A film, in (10-10) orientation, of BaO (approximately 8 Å thick, with Pb on the outermost Ba sites) was studied in PBEsol+SOC, where its ionisation energy equals 4.59 eV.

The (001) surface of InAlSe2 (space group C2/c, #15) (12.3 Å slab) was studied in r²SCAN, where its ionisation energy equals 5.12 eV.

Within r²SCAN, an isolated sheet of ZrSnSSe3 (space group Pm, #6) (2-layer stack) (remark: doubtful) is found to have an ionisation energy of 6.29 eV.

The (010) surface of double perovskite LiLa2SbO6 (8.6 Å slab) was studied in r²SCAN, where its ionisation energy equals 5.87 eV.